First-principles data

Si: silicon with 1 O and 3 H added, in charge state −1, structure 75ef73 by PBEsol -> energy difference ΔE with respect to the starting configuration -0.49 eV